DFT results

OFR2 predicts that ordered CdS0.25Se0.25Te0.5 in P3m1 has a CBM effective mass of 0.08 m₀. hybrid DFT (HSE06) predicts that LiNbRhIn in F-43m has a CBM effective mass of 0.33 m₀. mBEEF gives Pb5GeSe6 in C2/m (remark: doubtful: it includes the strain energy of another functional's geometry) a formation energy from the elements of -0.44 eV/atom. r2SCAN+D3(BJ) gives Cs2AuI in Cmcm (remark: doubtful: it includes the strain energy of another functional's geometry) a formation energy from the elements of -1.12 eV/atom. TASK predicts that ordered K0.5Na0.5InIBr in P2/m has a CBM effective mass of 0.81 m₀. B1WC predicts that Sc5AgS8 in F-43m has a calculated minimum vertical band gap of 2.417 eV. SG4 predicts that RbKAuAs in P21/m has a CBM effective mass of 0.32 m₀. HISS predicts that Lu4Ir2AgAuC2 in I4/mmm (+1.12% shear strain between [100] and [001]) has a calculated E_g of 0.00 eV. DFT-PBEsol predicts that CuCNSe in R3m has a volume per atom of 19.2 A^3/atom. WC gives Y2AlAg in Fm-3m a formation energy from the elements of -0.39 eV/atom. DFT-PBEsol gives NaSbSSe in R3m a calculated E_g of 0.54 eV. DFT-PBEsol gives Mg2Sc4Pd3Zn3 in Imm2 an electronic density of states near the Fermi level (within about 0.4 eV) of 0.586 states/eV per atom and a ΔE_mix vs. Fm-3m Sc2PdZn and Fm-3m Mg2PdZn of -24.39 meV atom⁻¹.